Simulation summary

Within DFT (r2SCAN), a neutral beryllium-site vacancy in ZnBeS2 (space group Pna21, #33) (32-atom supercell, referenced to the pure elements) is found to have a formation enthalpy of 5.12 eV.
A neutral La vacancy in a sheet of LaH2Cl (72-atom cell, from the pure elements) was studied in DFT (PBEsol) (remark: doubtful: the cell's symmetry or starting geometry may have kept it from a lower structure), where its formation enthalpy equals 8.51 eV.
A neutral P vacancy in CsCaP (space group P4/nmm) (48-atom cell, from the pure elements) was studied in BEEF-vdW (remark: doubtful: it includes the strain energy of another functional's geometry), where its formation enthalpy equals 3.91 eV.
A neutral germanium-site vacancy in SnGeBi2Te5 (space group R3m, #160) (36-atom supercell, referenced to the pure elements) was studied in DFT-LDA (remark: doubtful: it includes the strain energy of another functional's geometry), where its formation enthalpy equals 1.69 eV.